First-principles data

- orthorhombic TiRh₂ [Pnma], wavelength: 633, thickness: 10: r²SCAN, for the best-conducting or the mean polarisation energy of the lowest-lying plasmon mode for the most conducting or the mean polarization 10.51 eV